Computed values

r2SCAN+rVV10//rev-vdW-DF2 gives dissociation of surface-bound cyclo[C(CH$_2$CH$_3$)(SiH$_3$)CHCHCHCH] into cyclo[C(CH$_2$CH$_3$)(SiH$_2$)CHCHCHCH]* and H* on NiSi$_2$(111) terminated by Si (remark: not checked against measurements) a surface reaction energy ΔE, each adsorbate in its own cell of -0.99 eV.
RPBE gives S replacing Al at the coincidence heterointerface of RuAl(110) and the Ti-terminated (111) face of TiN (area per solute 1.64 nm², supercell with 13:21 surface cells, rotation angle 11.3°, in-plane strains in TiN of 1.7% and -1.2%) (remark: not checked against measurements; an idealized interface, with no sites tried inside the TiN) a ΔE$_{seg}$ for the lowest-energy segregation site, bulk RuAl substitutional reference (negative = attractive) of -1.16 eV.
r2SCAN+rVV10//rev-vdW-DF2 gives C6H6 adsorbed on Mo/N-terminated β-Mo2N(001) (remark: the same calculation in rev-vdW-DF2 missed its lab check) an adsorption energy (negative values indicate binding) of -2.86 eV and an E$_f$ (vs. CH$_4$(g), H$_2$(g)) of 4.41 eV.
r2SCAN on HSE06 geometries predicts that the (Si$_{\mathrm{Hf}}$ + V$_{\mathrm{O}}$) complex in monoclinic hafnium oxide [P2$_1$/c] (charge +1, spin 1/2, on the O site with 3 Hf at a mean 2.08 Å, about C1 symmetry, nucleus: Hf with 6 O at 2.02 to 2.24 Å, with the most spin) (remark: this charge is never the stable one) has a local spin population from Voronoi analysis of 0.318 electrons.
DFT-LDA predicts that wurtzite AlN with 16.7% Ca and 16.7% Si on the cation sublattice (no applied stress, one SQS realization with cell contents Al$_{32}$Ca$_8$Si$_8$N$_{48}$) has a static k value perpendicular to the c-axis at fixed strain of 9.48 and a clamped static relative permittivity along the c axis of 11.08.
scalar-relativistic MP2 predicts that a single gas-phase pair of neutral Ne and P atoms (lowest state found, referenced to the free atoms) (remark: not checked against measurements) has a pair potential V(r) at r = 0.35 Å of 997.3 eV, a pair potential V(r) at r = 0.4 Å of 719.4 eV, a pair potential V(r) at r = 0.45 Å of 540.4 eV, a pair potential V(r) at r = 0.5 Å of 421.1 eV, a pair potential V(r) at r = 0.6 Å of 261.3 eV and a pair potential V(r) at r = 0.7 Å of 150.1 eV.
LAK on r2SCAN geometries gives an In atom (bonded to 5 O; 3.64 Å from the defect) at an O vacancy holding one H (charge -1; as H on metal; the missing O was bonded to 2 In and 1 Zn; nearest metals In at 1.6 Å, In at 2.1 Å, In at 2.2 Å, Zn at 2.6 Å and Zn at 3.1 Å) in amorphous In-Ga-Zn oxide (In:Ga:Zn = 3:1:1) (remark: such values missed their lab check, which had only other elements; a learned potential made the glass; it may ionize in a larger cell; metals trap two of the electrons, and in HSE06 such forms are almost never as stable as charge +1) a ¹¹⁵In quadrupole coupling C_Q (eQV_zz/h) of 183 MHz.
HSE06 on r2SCAN geometries predicts that an O atom (bonded to 2 Ga and 1 Zn; 2.74 Å from the defect) at an O vacancy (charge 0; the missing O was bonded to 1 In and 3 Ga; nearest metals Ga at 1.4 Å, Ga at 1.5 Å, Ga at 2.4 Å, In at 2.4 Å and Ga at 3.2 Å) in amorphous In-Ga-Zn-O (In:Ga:Zn = 1:3:2) (remark: such values missed their lab check; a learned potential made the glass) has a NQCC C_Q for ¹⁷O of -6.03 MHz.